1. Ga-site Sn with added F close to the a-Al2O3/a-InGaZnO4 interface, a-InGaZnO4 side of interface 1, d = 6.9 Å: HISS (remark: one site in one model; shallow levels aren't counted; includes a wider rearrangement of the stack) equilibrium charge state over the entire bandgap of amorphous InGaZnO4 0.00 e
2. V_O + F near the interface of a-SiO2 on a-InGaZnO4 (model 2), a-SiO2 side of interface 1, d = 5.7 Å: DFT-HSE06 (remark: one site in one model; shallow levels aren't counted) equilibrium charge state over the entire bandgap of amorphous InGaZnO4 1 e
3. missing O atom with 2 H atoms added, near the boundary of amorphous HfO2 on amorphous InGaZnO4, a-HfO2 side of interface 1, d = 0.0 Å: DFT-HSE06 (remark: one site in one model; shallow levels aren't counted; the passivant doesn't stay bonded at the defect; includes a wider rearrangement of the stack; its depth differs with its charge) equilibrium charge state over the entire bandgap of amorphous InGaZnO4 4 e